mercury pyroantimonate (Hg2Sb2O7) (space group C2/c), temperature: 300; Boltzmann equation in the hybrid HSE06; Tr(κ_ph)/3 at 300 K at the HSE06 level 2.76 W/(m K); κ_L along the lowest-κ direction at 300 K (HSE06, BTE) 2.45 W/(m K); HSE06 Boltzmann-transport lattice thermal conductivity anisotropy (highest/lowest direction) at 300 K 1.36; mean phonon Γ/ω (HSE06, 300 K) 2.4 %; off-diagonal fraction κ_OD/κ_L at 300 K from phonon Boltzmann transport at the HSE06 level 18.13 %
IrMgBa2O6 (space group Fm-3m), temperature: 300; Boltzmann equation in the hybrid HSE06 (remark: without scattering by spins); Tr(κ_ph)/3 at 300 K at the HSE06 level 7.6 W/(m K); κ_L along the lowest-κ direction at 300 K (HSE06, BTE) 7.58 W/(m K); HSE06 Boltzmann-transport lattice thermal conductivity anisotropy (highest/lowest direction) at 300 K 1.00
SnGe2Si (space group I-42d), temperature: 300; Boltzmann equation in the hybrid HSE06; Tr(κ_ph)/3 at 300 K at the HSE06 level 29.8 W/(m K); κ_L along the lowest-κ direction at 300 K (HSE06, BTE) 27.11 W/(m K); HSE06 Boltzmann-transport lattice thermal conductivity anisotropy (highest/lowest direction) at 300 K 1.15; avg. phonon linewidth/frequency (300 K, BTE, HSE06) 0.25 %; off-diagonal fraction κ_OD/κ_L at 300 K from phonon Boltzmann transport at the HSE06 level 0.54 %
Zn4GeSiS4 (space group R3m), temperature: 300; Boltzmann equation in the hybrid HSE06; Tr(κ_ph)/3 at 300 K at the HSE06 level 23.7 W/(m K); κ_L along the lowest-κ direction at 300 K (HSE06, BTE) 22.35 W/(m K); HSE06 Boltzmann-transport lattice thermal conductivity anisotropy (highest/lowest direction) at 300 K 1.09; avg. phonon linewidth/frequency (300 K, BTE, HSE06) 1.79 %; off-diagonal fraction κ_OD/κ_L at 300 K from phonon Boltzmann transport at the HSE06 level 0.89 %
TiPt2O6 (space group P4_2/mnm), temperature: 300; Boltzmann equation in the hybrid HSE06; Tr(κ_ph)/3 at 300 K at the HSE06 level 33.8 W/(m K); κ_L along the lowest-κ direction at 300 K (HSE06, BTE) 30.49 W/(m K); HSE06 Boltzmann-transport lattice thermal conductivity anisotropy (highest/lowest direction) at 300 K 1.33; avg. phonon linewidth/frequency (300 K, BTE, HSE06) 0.73 %; off-diagonal fraction κ_OD/κ_L at 300 K from phonon Boltzmann transport at the HSE06 level 1.09 %
Pt2GeP2S (space group P2_1), temperature: 300; Boltzmann equation in the hybrid HSE06; Tr(κ_ph)/3 at 300 K at the HSE06 level 45.3 W/(m K); κ_L along the lowest-κ direction at 300 K (HSE06, BTE) 44.49 W/(m K); HSE06 Boltzmann-transport lattice thermal conductivity anisotropy (highest/lowest direction) at 300 K 1.04; avg. phonon linewidth/frequency (300 K, BTE, HSE06) 0.17 %; off-diagonal fraction κ_OD/κ_L at 300 K from phonon Boltzmann transport at the HSE06 level 0.11 %
CuPtO2 (space group Pmna), temperature: 300; Boltzmann equation in the hybrid HSE06 (remark: without scattering by spins); Tr(κ_ph)/3 at 300 K at the HSE06 level 66.4 W/(m K); κ_L along the lowest-κ direction at 300 K (HSE06, BTE) 56.39 W/(m K); HSE06 Boltzmann-transport lattice thermal conductivity anisotropy (highest/lowest direction) at 300 K 1.27
Be4TeO7 (space group F-43m), temperature: 300; Boltzmann equation in the hybrid HSE06; Tr(κ_ph)/3 at 300 K at the HSE06 level 73.2 W/(m K); κ_L along the lowest-κ direction at 300 K (HSE06, BTE) 73.17 W/(m K); HSE06 Boltzmann-transport lattice thermal conductivity anisotropy (highest/lowest direction) at 300 K 1.00; avg. phonon linewidth/frequency (300 K, BTE, HSE06) 0.30 %; off-diagonal fraction κ_OD/κ_L at 300 K from phonon Boltzmann transport at the HSE06 level 1.00 %
Lu2IBr5 (space group C2), temperature: 300; Boltzmann equation in the hybrid HSE06; Tr(κ_ph)/3 at 300 K at the HSE06 level 0.61 W/(m K); κ_L along the lowest-κ direction at 300 K (HSE06, BTE) 0.57 W/(m K); HSE06 Boltzmann-transport lattice thermal conductivity anisotropy (highest/lowest direction) at 300 K 1.19; avg. phonon linewidth/frequency (300 K, BTE, HSE06) 3.18 %; off-diagonal fraction κ_OD/κ_L at 300 K from phonon Boltzmann transport at the HSE06 level 13.31 %
ZnMg2F6 (space group P4_2/mnm), temperature: 300; Boltzmann equation in the hybrid HSE06; Tr(κ_ph)/3 at 300 K at the HSE06 level 8.4 W/(m K); κ_L along the lowest-κ direction at 300 K (HSE06, BTE) 7.97 W/(m K); HSE06 Boltzmann-transport lattice thermal conductivity anisotropy (highest/lowest direction) at 300 K 1.17; avg. phonon linewidth/frequency (300 K, BTE, HSE06) 1.96 %; off-diagonal fraction κ_OD/κ_L at 300 K from phonon Boltzmann transport at the HSE06 level 8.39 %
Ga8Ir4Si (space group Cmce), temperature: 300; Boltzmann equation in the hybrid HSE06; Tr(κ_ph)/3 at 300 K at the HSE06 level 4.5 W/(m K); κ_L along the lowest-κ direction at 300 K (HSE06, BTE) 4.33 W/(m K); HSE06 Boltzmann-transport lattice thermal conductivity anisotropy (highest/lowest direction) at 300 K 1.06; avg. phonon linewidth/frequency (300 K, BTE, HSE06) 1.43 %; off-diagonal fraction κ_OD/κ_L at 300 K from phonon Boltzmann transport at the HSE06 level 8.65 %
Sc2CsSbO6 (space group R-3), temperature: 300; Boltzmann equation in the hybrid HSE06; Tr(κ_ph)/3 at 300 K at the HSE06 level 4.64 W/(m K); κ_L along the lowest-κ direction at 300 K (HSE06, BTE) 1.15 W/(m K); HSE06 Boltzmann-transport lattice thermal conductivity anisotropy (highest/lowest direction) at 300 K 5.57; avg. phonon linewidth/frequency (300 K, BTE, HSE06) 1.80 %; off-diagonal fraction κ_OD/κ_L at 300 K from phonon Boltzmann transport at the HSE06 level 4.00 %
cubic BaSnO3 (space group Pm-3m), temperature: 300; Boltzmann equation in the hybrid HSE06; Tr(κ_ph)/3 at 300 K at the HSE06 level 8 W/(m K); κ_L along the lowest-κ direction at 300 K (HSE06, BTE) 8.01 W/(m K); HSE06 Boltzmann-transport lattice thermal conductivity anisotropy (highest/lowest direction) at 300 K 1.00; avg. phonon linewidth/frequency (300 K, BTE, HSE06) 2.39 %; off-diagonal fraction κ_OD/κ_L at 300 K from phonon Boltzmann transport at the HSE06 level 3.64 % [measured: thermal conductivity = 9.7 W/(m K) (ceramic, 298 K, 95% dense, laser flash)]
Sc2LuNdO6 (space group Pmc2_1), temperature: 300; Boltzmann equation in the hybrid HSE06; Tr(κ_ph)/3 at 300 K at the HSE06 level 2.19 W/(m K); κ_L along the lowest-κ direction at 300 K (HSE06, BTE) 2.07 W/(m K); HSE06 Boltzmann-transport lattice thermal conductivity anisotropy (highest/lowest direction) at 300 K 1.12; avg. phonon linewidth/frequency (300 K, BTE, HSE06) 4.20 %; off-diagonal fraction κ_OD/κ_L at 300 K from phonon Boltzmann transport at the HSE06 level 24.00 %
Au3Ge2Si3P6 (space group I-43m), temperature: 300; Boltzmann equation in the hybrid HSE06; Tr(κ_ph)/3 at 300 K at the HSE06 level 0.50 W/(m K); κ_L along the lowest-κ direction at 300 K (HSE06, BTE) 0.50 W/(m K); HSE06 Boltzmann-transport lattice thermal conductivity anisotropy (highest/lowest direction) at 300 K 1.00; mean phonon Γ/ω (HSE06, 300 K) 6.1 %; off-diagonal fraction κ_OD/κ_L at 300 K from phonon Boltzmann transport at the HSE06 level 46.00 %
Ti4Ge3SiO16 (space group P-42m), temperature: 300; Boltzmann equation in the hybrid HSE06; Tr(κ_ph)/3 at 300 K at the HSE06 level 16.7 W/(m K); κ_L along the lowest-κ direction at 300 K (HSE06, BTE) 15.15 W/(m K); HSE06 Boltzmann-transport lattice thermal conductivity anisotropy (highest/lowest direction) at 300 K 1.16; avg. phonon linewidth/frequency (300 K, BTE, HSE06) 1.53 %